{"compound": "TiSi3C4", "space_group": "Amm2", "system": "neutral Si vacancy (site 1 of 2), 64-atom cell", "method": "HSE", "remark": "doubtful", "theoretical widest gap near the Fermi level [eV]": 0.791}